{"compound": "aqueous [YF3(OH)(H2O)2]⁻", "system": "distorted octahedral, singlet", "method": "ωB97M-V/SMD//B3LYP-D4 with no outer waters", "highest occupied MO energy [eV]": -10.111, "lowest virtual orbital energy εL (possibly a diffuse state) [eV]": 0.630, "solvation energy from a continuum solvent model [kJ mol⁻¹]": -386.5, "dipole moment about the center of mass [D]": 14.03}
{"compound": "[CeF4(OH)(H2O)]²⁻(aq)", "system": "octahedral, one unpaired electron", "method": "ωB97M-V/SMD//B3LYP-D4 with no outer waters", "highest occupied MO energy [eV]": -7.118, "lowest virtual orbital energy εL (possibly a diffuse state) [eV]": 0.614, "solvation energy from a continuum solvent model [kJ mol⁻¹]": -906.1, "dipole moment about the center of mass [D]": 8.87}
{"compound": "[TiF2(H2O)4]⁺(aq)", "system": "octahedral, one unpaired electron", "method": "ωB97M-V/SMD//B3LYP-D4 with no outer waters", "highest occupied MO energy [eV]": -8.873, "lowest virtual orbital energy εL (possibly a diffuse state) [eV]": 0.422, "solvation energy from a continuum solvent model [kJ mol⁻¹]": -380.1, "dipole moment about the center of mass [D]": 1.86}
{"compound": "[Ta(C2O4)(OH)3(H2O)] dissolved in water", "system": "distorted octahedral, singlet, ligand bound by 2 carboxyl O; ligand, in any protonation state: oxalate", "method": "ωB97M-V/SMD//B3LYP-D4 with no outer waters", "highest occupied MO energy [eV]": -10.377, "lowest virtual orbital energy εL (possibly a diffuse state) [eV]": 0.322, "solvation energy from a continuum solvent model [kJ mol⁻¹]": -177.8, "net dipole moment [D]": 14.48}
{"compound": "[Co(C2H3O2)2(H2O)4] dissolved in water", "system": "octahedral, quartet, ligand bound by 2 carboxyl O; ligand, in any protonation state: acetate", "method": "ωB97M-V/SMD//B3LYP-D4 with no outer waters", "highest occupied MO energy [eV]": -9.602, "lowest virtual orbital energy εL (possibly a diffuse state) [eV]": 0.659, "solvation energy from a continuum solvent model [kJ mol⁻¹]": -111.7, "net dipole moment [D]": 4.06}
{"compound": "aqueous [WO(O2)2(H2O)2]", "system": "distorted pentagonal bipyramidal, singlet, ligand bound by 4 O; ligand, in any protonation state: peroxide", "method": "ωB97M-V/SMD//B3LYP-D4 with no outer waters", "highest occupied MO energy [eV]": -9.865, "lowest virtual orbital energy εL (possibly a diffuse state) [eV]": 0.447, "solvation energy from a continuum solvent model [kJ mol⁻¹]": -189.1, "net dipole moment [D]": 13.81}
{"compound": "[Ni(C4H5O6)(H2O)4]⁺(aq)", "system": "octahedral, triplet, ligand bound by 1 alcohol OH and 1 carboxyl O, protonated at alcohol O, carboxyl O and coordinated alcohol O; ligand, in any protonation state: L-tartrate", "method": "ωB97M-V/SMD//B3LYP-D4 with no outer waters", "highest occupied MO energy [eV]": -10.480, "lowest virtual orbital energy εL (possibly a diffuse state) [eV]": 0.463, "solvation energy from a continuum solvent model [kJ mol⁻¹]": -436.5, "dipole moment about the center of mass [D]": 21.90}
{"compound": "[VOF3(H2O)]⁻ in aqueous solution", "system": "distorted trigonal bipyramidal, doublet", "method": "ωB97M-V/SMD//B3LYP-D4 with no outer waters", "highest occupied MO energy [eV]": -9.103, "lowest virtual orbital energy εL (possibly a diffuse state) [eV]": 0.794, "solvation energy from a continuum solvent model [kJ mol⁻¹]": -308.6, "dipole moment about the center of mass [D]": 9.08}
{"compound": "[MoOF(OH)4]²⁻(aq)", "system": "distorted octahedral geometry, doublet spin state", "method": "ωB97M-V/SMD//B3LYP-D4 with no outer waters", "highest occupied MO energy [eV]": -7.645, "lowest virtual orbital energy εL (possibly a diffuse state) [eV]": 0.952, "solvation energy from a continuum solvent model [kJ mol⁻¹]": -905.5, "dipole moment about the center of mass [D]": 1.96}
{"compound": "aqueous [FeCl2(H2O)4]⁺", "system": "octahedral, sextet", "method": "ωB97M-V/SMD//B3LYP-D4 with no outer waters", "highest occupied MO energy [eV]": -10.473, "lowest virtual orbital energy εL (possibly a diffuse state) [eV]": -1.916, "solvation energy from a continuum solvent model [kJ mol⁻¹]": -391.8, "dipole moment about the center of mass [D]": 17.30}
{"compound": "aqueous [Ru(C3H5O3)(H2O)4]²⁺", "system": "octahedral, doublet, ligand bound by 1 alcohol OH and 1 carboxyl O, protonated at coordinated alcohol O; ligand, in any protonation state: L-lactate", "method": "ωB97M-V/SMD//B3LYP-D4 with no outer waters", "highest occupied MO energy [eV]": -10.199, "lowest virtual orbital energy εL (possibly a diffuse state) [eV]": -1.491, "solvation energy from a continuum solvent model [kJ mol⁻¹]": -1022.9, "dipole moment about the center of mass [D]": 20.23}
{"compound": "[SbF2(OH)3]²⁻(aq)", "system": "roughly square pyramidal, singlet", "method": "ωB97M-V/SMD//B3LYP-D4 with no outer waters", "highest occupied MO energy [eV]": -8.397, "lowest virtual orbital energy εL (possibly a diffuse state) [eV]": 1.184, "solvation energy from a continuum solvent model [kJ mol⁻¹]": -876.3, "dipole moment about the center of mass [D]": 4.24}
{"compound": "[Ti(NO3)(OH)(H2O)4]2+ in water", "system": "pentagonal bipyramidal, singlet, ligand bound by 2 O; ligand, in any protonation state: nitrate", "method": "ωB97M-V/SMD//B3LYP-D4 with no outer waters", "highest occupied MO energy [eV]": -12.340, "lowest virtual orbital energy εL (possibly a diffuse state) [eV]": -1.111, "solvation energy from a continuum solvent model [kJ mol⁻¹]": -979.4, "dipole moment about the center of mass [D]": 18.66}
{"compound": "[FeF3(H2O)2]⁻ in aqueous solution", "system": "trigonal bipyramidal, quintet", "method": "ωB97M-V/SMD//B3LYP-D4 with no outer waters", "highest occupied MO energy [eV]": -7.552, "lowest virtual orbital energy εL (possibly a diffuse state) [eV]": 0.778, "solvation energy from a continuum solvent model [kJ mol⁻¹]": -356.9, "dipole moment about the center of mass [D]": 5.04}
{"compound": "[Zn(HPO4)(H2O)5] dissolved in water", "system": "octahedral, singlet, ligand bound by 1 phosphoryl O, protonated at phosphoryl O; ligand, in any protonation state: phosphate", "method": "ωB97M-V/SMD//B3LYP-D4 with no outer waters", "highest occupied MO energy [eV]": -9.653, "lowest virtual orbital energy εL (possibly a diffuse state) [eV]": 0.449, "solvation energy from a continuum solvent model [kJ mol⁻¹]": -317.3, "net dipole moment [D]": 24.48}
{"compound": "[Fe(C2H3O2)(H2O)5]⁺(aq)", "system": "octahedral, quintet, ligand bound by 1 carboxyl O; ligand, in any protonation state: acetate", "method": "ωB97M-V/SMD//B3LYP-D4 with no outer waters", "highest occupied MO energy [eV]": -8.648, "lowest virtual orbital energy εL (possibly a diffuse state) [eV]": 0.435, "solvation energy from a continuum solvent model [kJ mol⁻¹]": -385.2, "dipole moment about the center of mass [D]": 16.20}